Computed values

gas-phase Mo(CO)3⁺ production via e⁻ + Mo(CO)3(PF3) → Mo(CO)3⁺ + PF3 + 2e⁻ / ωB97M-V//ωB97X-D3(BJ) (remark: not checked against measurements; far from the other functionals) / thermodynamic threshold (T = 0 K) 9.12 eV
amorphous InGaZnO4 cooled from the melt at 3 K/ps, Ga atom (bonded to 5 O; 3.57 Å from the defect) at an O vacancy (charge 0; the missing O was bonded to 1 Ga and 3 Zn; nearest metals Ga at 1.6 Å, Zn at 1.8 Å, Zn at 1.8 Å, Zn at 3.1 Å and Ga at 3.4 Å) / r²SCAN (remark: such values missed their lab check; a learned potential made the glass) / ⁷¹Ga quadrupole coupling constant (C_Q) -9.8 MHz / EFG asymmetry parameter η 0.56
α-GaN, Ga-site Tc, net spin 1 μB at charge +1 and 0 μB at charge 0 / HISS (remark: such values missed their lab check) / ΔE_rel at q = +1, initial geometry q = 0 0.57 eV / Huang–Rhys factor for lattice relaxation after the charge-state change 0 → +1, evaluated in charge state +1 8.9 / effective phonon energy ħΩ in charge state +1, along the +1/0 configuration coordinate 58 meV / ΔE_rel at q = 0, initial geometry q = +1 0.56 eV / Huang–Rhys factor for lattice relaxation after the charge-state change +1 → 0, evaluated in charge state 0 9.0 / effective phonon energy ħΩ in charge state 0, along the +1/0 configuration coordinate 57 meV
cyclo[CH2CH2CH2CH2CH2]* on W(110) / r2SCAN+rVV10//rev-vdW-DF2 (remark: the same calculation in rev-vdW-DF2 missed its lab check on binding energies) / harmonic free energy of adsorption at 10 Pa and 200 °C 0.45 eV / harmonic free energy of adsorption at 10 Pa and 300 °C 0.69 eV / harmonic free energy of adsorption at 10 Pa and 400 °C 0.93 eV
amorphous indium gallium zinc oxide with an atomic ratio of In:Ga:Zn = 1:1:2, O atom (bonded to 1 In, 1 Ga and 1 Zn; 2.94 Å from the defect) at interstitial H (charge -1; as H on metal; nearest metals Zn at 1.7 Å, In at 1.9 Å, Ga at 2.9 Å, Zn at 3.4 Å and Zn at 3.5 Å) / HSE06 on r2SCAN geometries (remark: such values missed their lab check; a learned potential made the glass; usually not the lowest form at this charge) / nuclear quadrupole coupling constant C_Q of ¹⁷O 5.50 MHz
N in place of O at the 180° domain wall on (010) in polar orthorhombic (Pca21) Hf0.5Zr0.5O2, with the tetragonal pattern kept and the polar layers in register, cations ordered in planes that alternate along c, charge -1, defect at (0.25, 0.75, 0.25) of the non-polar parent's cell, 3-fold O site, one defect per 53 Å² of wall, wall moving with oxygen staying in its cation tetrahedron / PBEsol on r2SCAN+rVV10 geometries (remark: not checked against measurements) / ΔE‡ for motion of the undefected domain wall, same area of wall 0.127 eV
Sr-substituted polar orthorhombic ZrO2 with Sr on 3.12% of cation sites and 1.56% of the O sites vacant to compensate it, clamped to the polar phase's (001) plane at -2% biaxial strain, in its own lowest orientation, one quasi-random Zr31SrO63 cell / r²SCAN (remark: not checked against measurements) / total energy difference with respect to the Pca2_1 ferroelectric film -22.5 meV per formula unit
isolated neutral Li–Mo diatomic system, lowest electronic state found, relative to the separate atoms / scalar-relativistic PBE0 (remark: not checked against measurements) / interaction energy at a separation of 0.1 Å 8637.6 eV / interaction energy at a separation of 0.125 Å 5962.9 eV / interaction energy at a separation of 0.15 Å 4313.5 eV / interaction energy at a separation of 0.2 Å 2514.7 eV / interaction energy at a separation of 0.25 Å 1632.2 eV / interaction energy at a separation of 0.3 Å 1124.1 eV
hydroxylated m-ZrO2(-111) (4.5 bridging OH nm⁻²) after exchange of 3.0 OH nm⁻² for F, 1.33 nm² cell / r2SCAN+rVV10 / mean net atomic charge (Bader) of added F with 1 Zr neighbors -0.79 e / ⟨d(F–Zr)⟩ for added F bonded to 1 Zr 2.065 angstrom
the reaction SiCl2CH3* → CH3* + SiCl2* on Si-terminated PtSi(011) (axes b < a < c) / rev-vdW-DF2 / stretched C-Si bond length in the TS geometry (bond breaking) 2.12 angstrom / TS imaginary mode frequency with a frozen slab (absolute value) 187 1/cm / transition-state net Bader charge of the adsorbate -0.02 e / zero-point energy correction to the forward activation energy -0.05 eV
wurtzite Al0.67Sc0.33N with 8.33% Mg and 8.33% Ti on the cation sublattice, stress-free, one quasi-random Al24Sc16Ti4Mg4N48 cell, single domain / HSE06 (remark: the same calculation in r2SCAN+rVV10 missed its lab check; uncertain, as one strain is very soft) / d31 -18.3 pm/V / d15 -1.5 pm/V
polar orthorhombic (Pca21) ZrO2 with Al on 6.25% of the cation sites, Ce on 3.12% of the cation sites and compensating vacancies on 1.56% of the O sites, stress-free, one quasi-random Zr29Al2CeO63 cell, lowest unconstrained path found for polarization reversal in 32 formula units / r2SCAN+rVV10 (remark: not checked against measurements) / energy barrier for polarization reversal 17.6 meV per formula unit
zinc blende AlAs, Br dopant on an As site / DD-RSH-CAM / q_max (stable charge states) 2 e / lower limit of the stable charge states 0.00 e
amorphous indium gallium zinc oxide with an atomic ratio of In:Ga:Zn = 1:3:2, Ga atom (bonded to 4 O at 1.85 to 1.97 Å), defect-free, quenched sample 4 / r²SCAN (remark: such values missed their lab check; a learned potential made the glass) / ⁷¹Ga quadrupole coupling constant (C_Q) -20.0 MHz / EFG asymmetry parameter η 0.87
wurtzite AlN with Mg on 16.7% of the cation sites and Zr on 16.7% of the cation sites, (0001) film at -3% biaxial strain, one quasi-random Al32Mg8Zr8N48 cell / r2SCAN+rVV10 / average Born effective charge of Al perpendicular to the c axis 2.60 e / mean BEC of Al along c 2.71 e / average Born effective charge of Mg perpendicular to the c axis 1.85 e / mean BEC of Mg along c 1.99 e / average Born effective charge of Zr perpendicular to the c axis 3.92 e / mean BEC of Zr along c 4.08 e
NaCl-type Al0.67Sc0.33N with beryllium substituting for 8.33% of the cations and oxygen for 8.33% of the anions, stress-free, one quasi-random Al28Sc16Be4N44O4 cell / r²SCAN (remark: the same calculation in r2SCAN+rVV10 missed its lab check) / ΔE relative to wurtzite 150.9 meV per formula unit
bare Mo(110), reaction [C6H17N2Si]* + Mo(NMe2)4 → NMe2* + [C6H17N2Si]Mo(NMe2)3* (Mo(NMe2)4 = tetrakis(dimethylamido)molybdenum) at a full inhibitor layer of bis(dimethylamino)dimethylsilane (bound by SiMe2(NMe2)2 → SiC6H17N2* + ½ H2; 2.0 per nm²), 1.54 nm² cell, gas at 10 Pa / transition-state theory on r2SCAN+rVV10 (remark: not checked against measurements; a structure isn't fully relaxed; from a constrained structure, not a true saddle; the final products' energy is unknown; with estimated vibrations) / log10 of the net turnover frequency in s⁻¹ at 150 °C, neglecting competing reactions -42.0 / log10 of the net turnover frequency in s⁻¹ at 250 °C, neglecting competing reactions -35.0 / log10 of the net turnover frequency in s⁻¹ at 350 °C, neglecting competing reactions -30.2
added Zn atom in a-Ta2O5, charge +2, mean over cells / r²SCAN (remark: not checked against measurements; a learned potential made the glass) / E_m for migration 10 Å away from the lowest-energy site 1.39 eV
gas-phase ion-pair formation e⁻ + c-C4H6F2 → C4H6F⁺ (SMILES F[C]1CCC1) + F⁻ + e⁻, parent molecule: 1,1-difluorocyclobutane / B2GP-PLYP-D3(BJ)//ωB97X-D3(BJ) (remark: not checked against measurements) / thermodynamic threshold (T = 0 K) 8.84 eV
isolated Pt atom on a suspended pristine InSe monolayer, where it lands, in a periodic sheet of 64 atoms / r2SCAN+rVV10 / absolute HOMO level on the vacuum scale, atom side -5.91 eV / lowest unoccupied level relative to vacuum on the atom side -4.20 eV
InP (F-43m) with Te on 3.12% of the P sites (6.1×10²⁰ cm⁻³), periodic array of neutral dopants, at the undoped r2SCAN+rVV10 lattice / r²SCAN (remark: not checked against measurements; rough, as the carriers share unlike valleys) / direction-averaged linear strain of the lattice at zero stress 0.523 % / lattice strain Δa/a_0 normalised by the number of dopant atoms per unit volume 8.53 Å3 / theoretical E_g(strained) − E_g(unstrained) for the dopant-induced lattice strain alone -0.092 eV
isolated neutral S–Os diatomic system, lowest electronic state found, spin-unrestricted / scalar-relativistic CCSD(T) (remark: unlike r2SCAN's) / net number of unpaired electrons at 1.1 Å 0.00 / net number of unpaired electrons at 1.8 Å 0.00
the gas-phase dissociative electron attachment e⁻ + NiCl2(AsH3) → NiCl(AsH3) + Cl⁻ / PBE0-D3(BJ)//ωB97X-D3(BJ) (remark: not checked against measurements) / thermodynamic threshold (T = 0 K) -0.44 eV
gaseous SnH2(NH3), name: amminedihydridotin / ωB97X-D3(BJ) / Sn–H distance (center to ligand) 1.771 angstrom / Sn–N distance 2.388 angstrom / H–Sn–H angle 92 deg / H-Sn-N bond angle 84 deg